First-principles data

With r2SCAN+rVV10 with HSE06 band edges, we obtain for a Be substitutional on Bi (BeBi) in paraguanajuatite (Bi₂Se₃) (with the pure elements as reservoirs) (remark: not checked against measurements) a formation energy (EF = Eg/2) of 0.20 eV and an equilibrium charge state for a mid-gap Fermi level of -1 e. With HSE06 hybrid DFT, we obtain for an Ag substitutional on Sb (AgSb) in stibnite Sb₂S₃ (No. 62) (on the 4c site with 6 S neighbours at a mean 2.84 Å, with the pure elements as reservoirs) (remark: a lower state may be missing; not checked against measurements) a formation energy (EF = Eg/2) of 0.53 eV, an equilibrium charge state for a mid-gap Fermi level of -2 e, a charge-state +2 formation energy (EF at the VB maximum) of 0.82 eV, a charge-state 0 formation energy (EF at the VB maximum) of 1.28 eV, a charge-state -2 formation energy (EF at the VB maximum) of 2.37 eV and a charge-state -4 formation energy (EF at the VB maximum) of 5.72 eV. With r2SCAN with HSE06 band edges, we obtain for Y on Mg's site in MgZn7Se8 (F-43m) (an ordered alloy, with the pure elements as reservoirs) (remark: not checked against measurements) a formation energy (EF = Eg/2) of -0.76 eV and an equilibrium charge state for a mid-gap Fermi level of 1 e. Calculations on La on Ga's site in Ga3AlP4 (P-43m) (an ordered alloy, with the pure elements as reservoirs) with rev-vdW-DF2 with HSE06 band edges (remark: not converged with the cell's size; not checked against measurements) yield a formation energy (EF = Eg/2) of 0.62 eV and an equilibrium charge state for a mid-gap Fermi level of 0.00 e.